Compound; Symmetry; Functional; Remark; Net magnetic moment [μB/atom]
MnNb2O6; P42/mnm; r²SCAN; -; 0.00
B2 DyMg; -; r²SCAN; 4f moments left out; 0.00
CsKBi4; P6_3mc; r²SCAN; -; 0.00
VNiP; P-62m; r²SCAN; -; 0.53
Na2CoGaO4; R-3m; r2SCAN+U; -; 0.00
Ta3Be5Sn; R3m; r²SCAN; -; 0.00
iron monotelluride; Cmme; r2SCAN+rVV10; -; 0.00
potassium azide; P3_121; PBE0; -; 0.00
CaTiN2; Pmmn; r2SCANh; -; 0.00
PrCd2; Fd-3m; GGA-PBE; 4f moments left out; 0.00
Fe2GeO5; P-1; r²SCAN; -; 0.00
CsMnVSe3; Cmcm; r2SCAN+rVV10; -; 0.00